First-principles data

Formula; Symmetry; System; Functional; Enthalpy relative to the P213 phase [meV atom⁻¹]
RuSi; #225; at 4.5 GPa; MACE-MPA-0 (machine-learned potential); 698.1